Formula & Symmetry & Case & Functional & Remark & Result \\
\hline
amorphous SiO$_{2}$ surface at a coverage of 4.1 OH per nm² & - & surface O atom (bonded to Si, and to Si of the adsorbate; 0.5 Å below the adsorbate-free surface's top heavy atom; one of 2 alike) beside the adsorbed product of the step O-H* + O-Si(SiCl3)Cl2* → (O)2Si(SiCl3)Cl* + HCl (earlier: Si2Cl6 binds at O-H and loses Cl as HCl; SiCl3 = trichlorosilyl), coverage 0.69 per nm² & r2SCAN on r2SCAN+rVV10 geometries & one small patch, and a learned potential made the glass; the surface is metastable, as it has a lower form; the product may have lower forms & Bader charge on O in the ground state -1.61 e; q$_{Bader}$(O) with the core hole (hole charge included) -0.91 e; initial-state O 1s CLS range over like atoms (max − min) 0.10 eV \\
alpha-alumina & R$\bar{3}$c & Te$_{\mathrm{O}}$ center, charge 0, atom: O with 4 Al at 1.80 to 2.25 Å, 2.8 Å from the defect & r²SCAN & - & ground-state Bader charge of O -1.67 e; change in O Bader charge relative to the perfect crystal 0.00 e \\
amorphous HfO2 with 6.7 OH per nm² & - & O atom (in CO2; bonded to C, and to Hf of the surface) of reacted CO2 (turned into CHO3 (with OH from the slab, on Hf)), coverage 0.84 per nm² & r2SCAN on r2SCAN+rVV10 geometries & one small patch, and a learned potential made the glass; other products may be lower & Bader charge on O in the ground state -1.28 e; q$_{Bader}$(O) with the core hole (hole charge included) -0.73 e; gain in QTAIM electron population of the adsorbate due to the core hole (exaggerates the charge transfer) 0.35 \\